Simulation summary

## NbPd<sub>2</sub>Zr<sub>3</sub>, (110)-oriented slab, ~10 Å thick ({110} of the parent cubic lattice)
DFT-r2SCAN results
work function Φ: 3.9 eV

## Ag<sub>4</sub>PdSn, (100)-oriented slab, approximately 9 Å thick, indexed in the unit cell of the ordered structure
DFT (LDA) results
remark: doubtful
work function Φ: 4.7 eV

## Ru2PtAl3 [Cmmm], (010) surface, 12.6 Å film
r2SCAN+D3(BJ) results
work function Φ: 4.8 eV

## Al<sub>3</sub>Co<sub>2</sub>(10-11) surface [R-3m], film thickness 7.1 Å
HSE12 results
work function Φ: 4.2 eV

## RuTa<sub>5</sub>(100) surface [C2/m], film thickness 4.8 Å
DFT-PBEsol results
work function Φ: 3.8 eV

## Al<sub>3</sub>Co<sub>3</sub>Ni(11-20) surface [R3m], film thickness 6.6 Å
DFT-PBEsol results
work function Φ: 4.3 eV

## CaSr<sub>2</sub>(110) surface [I4/mmm], film thickness 5.8 Å
DFT-PBEsol results
work function Φ: 2.5 eV

## S<sub>2</sub>SeY<sub>4</sub>(11-20) surface [R-3m], film thickness 7.7 Å
DFT-HSE06 results
work function Φ: 2.7 eV